cubic In$_{2}$O$_{3}$, Ge at the In position paired with Zn at the In position, charge +1, spin 1/2, on the In site with 6 O at a mean 2.18 Å and the In site with 6 O at a mean 2.19 Å, about C1 symmetry, nucleus: O with 1 Zn at 2.19 Å and 3 In at 2.26 to 2.43 Å, with the most spin by r2SCAN on HSE06 geometries (remark: a lower, rearranged state exists) => e²qQ/h for ¹⁷O -9.56 MHz, spin-up minus spin-down electron count in the atom's Voronoi cell 0.537 electrons
V_O defect in the interface region of a-HfO$_{2}$ on a-In$_{2}$O$_{3}$, 5.0 Å into the amorphous In2O3 from interface 1, at a site bonded to 4 In, Fermi level at the VBM of amorphous In2O3, against O2 molecules by DFT (r2SCAN) (remark: one site in one model; not checked against measurements) => E$_{form}$(q = 0) 3.10 eV
monoclinic HfO$_{2}$ (P2$_{1}$/c, monoclinic), Si at the Hf position paired with Y at the Hf position, charge 0, spin 1/2, about C1 symmetry, nucleus: Y with 7 O at 2.14 to 2.77 Å, part of the defect, 4.58 Å from the atom with the most spin by DD-PBE0 on HSE06 geometries (remark: a lower, rearranged state exists) => spin-up minus spin-down electron count in the atom's Voronoi cell 0.003 electrons
single W adatom on Ru(0001) with Ge in a quarter of its top layer by transition-state theory on RPBE (remark: not checked against measurements; the added element's arrangement is assumed; the prefactor is assumed, and may be tenfold off) => per-path rate constant for adatom exchange with a surface atom at 25 °C 0.00094 s⁻¹, per-path rate constant for adatom exchange with a surface atom at 100 °C 1.8 s⁻¹, per-path rate constant for adatom exchange with a surface atom at 250 °C 10000 s⁻¹, per-path rate constant for adatom exchange with a surface atom at 400 °C 1.4e+06 s⁻¹
pristine rhodium (111) substrate, surface Rh atom (bonded to H and 9 Rh; level with the adsorbate-free surface's top heavy atom; one of 2 alike) beside the adsorbed product of the step NMe2* → MeN=CH2* + H* (earlier: NMe2 is adsorbed alone), coverage 1.01 per nm² by r2SCAN+rVV10 (remark: the product may have lower forms) => rhodium–hydrogen bond length 1.86 Å, smallest bonded Rh–Rh distance 2.63 Å, longest Rh–Rh bond length 2.74 Å
HfZrO4 (Pc), Al on Hf's site next to W on Hf's site, polar orthorhombic phase, Hf and Zr in alternate (001) planes, charge -2, spin 3/2, about C1 symmetry, nucleus: W with 6 O at 2.07 to 2.17 Å, part of the defect and with the most spin by hybrid DFT (HSE06) (remark: transition-metal guests' couplings missed their lab check; much of the isotropic part may be the PAW potential's error; the PAW potential made test molecules' isotropic parts too large; the orbital term is left out, and may be large; the isotropic part lacks core polarization; in a test radical the isotropic part was over 25% off the all-electron value) => A$_{iso}$(¹⁸³W) -142 MHz
solution-phase oxidation of the Si-Si linkage of SiH$_{3}$-SiH$_{3}$ (a molecular cluster representing silicon) by H$_{2}$O$_{2}$ in water, 1 further explicit water, etchant at 1 mol/L, one-step oxidation by B3LYP-D4/C-PCM (remark: this method missed its lab check) => Gibbs free energy increase at 25 °C between the two points that define the ωB97M-V barrier 142.5 kJ/mol
reaction of RuOF$_{4}$ with H$_{2}$O$_{2}$ to form RuO(OOH)F$_{3}$ and HF in the gas phase by PW6B95-D3(BJ)//ωB97X-D3(BJ) (remark: the same calculation in ωB97M-V missed its lab check on activation energies) => enthalpy of the singlet transition state relative to the separated reactants at 298 K 1.6 kJ/mol
GaN(10$\bar{1}$0) with 4.1 × 10¹⁴ HF cm⁻² adsorbed, terminated by one F on each top Ga and one H on each top N, removal of one surface atom as NH3(g), 0.99 nm² cell by HSE06//r2SCAN+rVV10 (remark: not checked against measurements; a rebuilt layer, which a real surface needn't reach; an upper bound) => removal energy of the most easily removed site found, with surface species providing any ligands 3.35 eV
hydroxylated ($\bar{1}$11) surface of monoclinic ZrO$_{2}$ with 4.5 bridging OH groups per nm², surface O atom (bonded to H and Zr; accepting an H bond from O; 0.4 Å above the adsorbate-free surface's top heavy atom) beside intact adsorbed EtCOOH, coverage 0.75 per nm² by r2SCAN+rVV10 (remark: at best metastable, as a reacted form is lower; a bond of the surface opens) => oxygen–hydrogen bond length 0.96 Å, oxygen–zirconium bond length 2.13 Å, H···A hydrogen-bond length (accepted from O) 1.33 Å
amorphous In-Zn-O with In:Zn = 1:3, O atom (neighbours Zn at 1.87 Å (which has 4 O), Zn at 1.92 Å (4 O), Zn at 1.96 Å (4 O); 3.88 Å from the defect) at an O vacancy holding one H (charge -1; as H on metal; the missing O was bonded to 1 In and 3 Zn; nearest metals In at 1.5 Å, Zn at 1.8 Å, Zn at 1.9 Å, Zn at 2.2 Å and In at 3.3 Å) by DFT (r2SCAN) (remark: not checked against measurements; a learned potential made the glass; it may ionize in a larger cell; metals trap two of the electrons, and in HSE06 such forms are almost never as stable as charge +1; without the cell's charged background, about 0.2 eV higher per unit of positive charge; with the core hole its sign may differ) => O 1s XPS binding energy shift (initial-state approximation) referenced to the mean of all O sites in the defect-free film -0.78 eV, ΔE$_{B}$(O 1s, initial state) with respect to the same site in the defect-free cell -0.76 eV
polar orthorhombic (Pca21) ZrO2 with Sc on 12.5% of the cation sites and compensating vacancies on 3.12% of the O sites, (001) film at +2% biaxial strain, one quasi-random Zr28Sc4O62 cell, uniform polarization reversal with oxygen crossing the cation planes, through Pbcm by DFT (PBEsol) (remark: the same calculation in r2SCAN+rVV10 missed its lab check; the polar phase is strongly distorted; real films switch at far lower fields) => intrinsic coercive field from the maximum slope of the switching path, forward 16.8 MV/cm, intrinsic coercive field from the maximum slope of the switching path, backward 17.1 MV/cm
β-Ga$_{2}$O$_{3}$ (C2/m, monoclinic), Fe at the Ga position paired with Zn at the Ga position, in its lowest form at each charge by hybrid DFT (HSE06) (remark: the supercell may bias an open shell's anisotropy; not checked against measurements) => thermodynamic transition level ε(0/-1) relative to the valence band maximum at a hydrostatic volumetric strain of -1.5% 1.344 eV, thermodynamic transition level ε(0/-1) relative to the valence band maximum at a hydrostatic volumetric strain of +1.5% 1.232 eV, ε(0/-1) − E$_{VBM}$ at -2% biaxial (001) strain 1.415 eV, ε(0/-1) − E$_{VBM}$ at +2% biaxial (001) strain 1.061 eV, CTL (0/-1) referenced to the valence band edge at -1% strain, uniaxial loading along [100] 1.309 eV, CTL (0/-1) referenced to the valence band edge at +1% strain, uniaxial loading along [100] 1.274 eV
the transition state of the gas-phase abstraction Ni(tmeda)Cl2 + Cl → Ni(CH3N(CH3)CH2CHN(CH3)CH3)Cl2 + HCl, doublet path; tmeda: tetramethylethylenediamine by ωB97X-D3(BJ) (remark: spin-contaminated) => r_C–H (breaking bond) 1.37 Å, MBO of the breaking C–H bond 0.42, forming Cl–H bond length 1.49 Å, Mayer bond order of the incipient Cl···H bond 0.61
wurtzite AlN with Be on 12.5% of the cation sites and Hf on 12.5% of the cation sites, stress-free, one quasi-random Al36Be6Hf6N48 cell, uniform polarization reversal through the layered hexagonal structure by DFT (r2SCAN) (remark: the same calculation in r2SCAN+rVV10 missed its lab check; real films switch at far lower fields) => intrinsic coercive field from the maximum slope of the switching path, forward 20.6 MV/cm, intrinsic coercive field from the maximum slope of the switching path, backward 21.5 MV/cm
bilayer of GaSe-type GaInS2 (S-Ga-In-S from the bottom) in AbbA CaaC stacking, sites lettered from the bottom, anions in capitals by HSE06 on r2SCAN+rVV10 geometries (remark: not checked against measurements) => calculated band-gap energy 2.3 eV
the reaction Al(N(CH3)2)(Me-amd)* → Al(Me-amd)* + N(CH3)2* on Al-terminated NiAl(100), Me-amd: N,N'-dimethylacetamidinate by optB88-vdW//rev-vdW-DF2 (remark: the same calculation in rev-vdW-DF2 missed its lab check) => activation barrier relative to the adsorbed reactant 0.83 eV
Mn diffusion along the Σ3(112)[1$\bar{1}$0] symmetric tilt GB in bcc Mo by RPBE (remark: the same calculation in r2SCAN missed its lab check) => activation energy for diffusion along [1$\bar{1}$0] (including any defect formation energy) 3.63 eV, activation energy for diffusion along [11$\bar{1}$] (including any defect formation energy) 3.62 eV, minimum activation energy over directions, referenced to bulk diffusion -0.20 eV, lowest grain-boundary diffusion activation energy relative to bulk, including the segregation energy -0.31 eV
ZrN (Fm$\bar{3}$m, cubic), in compression along [110], other stresses relaxed by DFT (r2SCAN) (remark: past the first instability in r2SCAN) => transverse strain perpendicular to the loading direction and to [001] at 30% compressive strain 21.0 %
low-cristobalite SiO$_{2}$(101) with 4.9 single silanol groups per square nanometre, reaction O-Ni(C5H5)* + H2 → O-NiH* + CpH (co-reactant's ligand exchange; following O-H* + NiCp2 → O-Ni(C5H5)* + CpH; the grafted Ni is bonded to one O of the surface), 1.63 nm² cell by HSE06-D3(BJ)//r2SCAN+rVV10 (remark: r2SCAN+rVV10 missed its lab check on barriers; a spin crossing wasn't calculated) => E$_{a}$ (relative to the adsorbed state) 1.35 eV, transition-state energy relative to the separated reactants 1.26 eV, backward barrier from the adsorbed products 0.86 eV, overall kinetic barrier for reaction and desorption (largest cumulative climb between any state and a later one) 1.54 eV
bare Ir(111), band of the bend of CH bonded to two C, Ir and Pt (mixed with the bend of CH bonded to two C and Pt; twist of CH2 bonded to C and Ir; the 2nd highest in wavenumber of 5 such; one mode per cell) at the reacting site after the step Pt(MeCp)Me3 → C9H15Pt* + H* (Pt(MeCp)Me3 dissociates at a C-H bond of the ring's methyl), 1.0 nm² cell by rev-vdW-DF2 (remark: such values missed their lab check in r2SCAN+rVV10; the product may have lower forms) => ω$_{harm}$ 1197 1/cm
amorphous In-Ga-Zn-O (In:Ga:Zn = 1:2:1), O atom (bonded to 1 Ga and 2 Zn; 2.89 Å from the defect) at an O vacancy (charge 0; the missing O was bonded to 1 In and 2 Ga; nearest metals Ga at 1.5 Å, Ga at 1.8 Å, In at 2.9 Å, In at 2.9 Å and Zn at 3.2 Å) by DFT (r2SCAN) (remark: such values missed their lab check; a learned potential made the glass) => ¹⁷O C_Q 5.08 MHz, EFG asymmetry parameter η 0.63
otherwise clean AlSb(110) surface, reaction AsH3(g) + Cl* → AsH2* + HCl(g) (exchange with a surface group; the molecule's H atom bonds to the surface group's Cl atom, and the rest of the molecule stays on the surface) at a surface Al atom, a neighbouring Sb bears H, 1.61 nm² cell by RPBE//r2SCAN+rVV10 (remark: not checked against measurements; a lower path may exist; no saddle was found; the barrier may be largely the molecule's release from another site) => E$_{a}$ (relative to the adsorbed state) 1.56 eV
adsorbed PH on θ-CuAl$_{2}$(101) with mixed Al/Cu termination by RPBE//rev-vdW-DF2 (remark: the same calculation in rev-vdW-DF2 missed its lab check) => formation energy ΔE$_{f}$ with respect to gaseous PH$_{3}$ and H$_{2}$ -0.39 eV